First-principles data

Compound, Case, Theory, Remark, Potential energy relative to the slab at rest and the projectile at infinity [eV]
bare W(100), "one impact of a neutral 8 eV He atom, incident along the normal, on a line that passes 0.35 Å from W 1.5 Å below the top and 1.87 Å from W 3.1 Å below the top, slab at 0 K, at the moment of the greatest force on the projectile", r²SCAN, "not checked against measurements; one trajectory, not a mean", 7.15
clean Cu(111), "one impact of a neutral 15 eV Ar atom, incident along the normal, on a line that passes 0.71 Å from Cu at the top and 1.90 Å from Cu at the top, slab at 0 K, at the moment of the greatest force on the projectile", PBEsol on r²SCAN geometries, "not checked against measurements; one trajectory, not a mean", 8.43